{"compound": "an adlayer of SiH on Si-terminated MnP-type RhSi(011) (axes b < a < c)", "system": "1.58 nm² cell", "method": "rev-vdW-DF2", "remark": "at best metastable in rev-vdW-DF2", "work function Φ at 13.9 nm⁻² [eV]": 4.44, "average net Bader charge on each adsorbate at 13.9 nm^-2 [e]": 0.13}
{"compound": "an adlayer of CH3C on Si-terminated C54-TiSi2(111)", "system": "1.36 nm² cell", "method": "rev-vdW-DF2", "remark": "the surface itself rearranges; at best metastable in rev-vdW-DF2", "work function Φ at 10.3 nm⁻² [eV]": 3.73, "average net Bader charge on each adsorbate at 10.3 nm^-2 [e]": -1.71}
{"compound": "NiSi", "space_group": "Pnma", "system": "free-standing 0.77 nm thick (100) film, 12 atomic layers, both faces Si-terminated and cut 0.87 Å above the next Ni layer, with 5.4 H atoms/nm² adsorbed in an ordered layer on the top face", "method": "PBEsol on rescaled r2SCAN geometries", "remark": "this method missed its lab check on elements' work functions", "mean work function φ (upper and lower surfaces) [eV]": 4.93}
{"compound": "an adlayer of atomic F on Ru(0001)", "system": "1.02 nm² cell", "method": "rev-vdW-DF2", "work function Φ at 7.9 nm⁻² [eV]": 7.07, "average net Bader charge on each adsorbate at 7.9 nm^-2 [e]": -0.57, "work function Φ at 9.8 nm⁻² [eV]": 7.27, "average net Bader charge on each adsorbate at 9.8 nm^-2 [e]": -0.57, "work function Φ at 11.8 nm⁻² [eV]": 7.50, "average net Bader charge on each adsorbate at 11.8 nm^-2 [e]": -0.56}
{"compound": "RuAl", "space_group": "Pm-3m, cubic", "system": "free-standing 0.42 nm thick (110) film, 2 atomic layers", "method": "r2SCAN meta-GGA", "remark": "this method missed its lab check on elements' work functions", "electron work function [eV]": 4.60}
{"compound": "F-covered cubic TaN(100) at a coverage of 7.8 F atoms/nm², starting from the clean surface", "system": "0.77 nm² cell", "method": "RPBE//r2SCAN+rVV10", "remark": "r2SCAN+rVV10's magnetism here may be an artefact; the starting surface has a lower form", "φ [eV]": 6.05, "work function change relative to the unmodified surface [eV]": 3.11}
{"compound": "Al", "space_group": "Fm-3m, cubic", "system": "free-standing 1.28 nm diameter [110] nanowire, 23 atoms per repeat", "method": "PBEsol on rescaled r2SCAN geometries", "remark": "this method missed its lab check on elements' work functions", "electron work function [eV]": 4.16}
{"compound": "adlayer of atomic Si on Si-terminated HfSi(210) (axes b < c < a)", "system": "1.07 nm² cell", "method": "rev-vdW-DF2", "work function Φ at 0.9 nm⁻² [eV]": 4.52, "average net Bader charge on each adsorbate at 0.9 nm^-2 [e]": -0.36, "work function Φ at 15.0 nm⁻² [eV]": 4.58, "average net Bader charge on each adsorbate at 15.0 nm^-2 [e]": -0.17, "work function Φ at 16.8 nm⁻² [eV]": 4.61, "average net Bader charge on each adsorbate at 16.8 nm^-2 [e]": -0.14}
{"compound": "lone magnesium adatom on suspended monolayer graphene with a subnanometre pore of one missing C6 ring, its 6 rim atoms replaced by oxygen", "system": "where it lands, in a periodic sheet of 66 atoms", "method": "r2SCAN+rVV10", "work function of the atom-bearing side [eV]": 4.01}
{"compound": "Cu", "space_group": "Fm-3m, cubic", "system": "free-standing 1.07 nm thick (100) film, 6 atomic layers, with 7.8 O atoms/nm² adsorbed in an ordered layer on the top face", "method": "PBEsol on rescaled r2SCAN geometries", "remark": "this method missed its lab check on elements' work functions", "mean work function φ (upper and lower surfaces) [eV]": 4.92}
{"compound": "Au", "space_group": "Fm-3m, cubic", "system": "free-standing 0.77 nm diameter [111] nanowire, 19 atoms per repeat", "method": "RPBE on rescaled r2SCAN geometries", "remark": "this method missed its lab check on elements' work functions; partly reconstructed from the ideal cut", "electron work function [eV]": 4.86}
{"compound": "an adlayer of CH2CHCH2 on Si-terminated IrSi(011) (axes b < a < c)", "system": "1.57 nm² cell", "method": "rev-vdW-DF2", "remark": "at best metastable in rev-vdW-DF2; a forced packing, past saturation", "work function Φ at 8.3 nm⁻² [eV]": 4.27, "average net Bader charge on each adsorbate at 8.3 nm^-2 [e]": -0.46}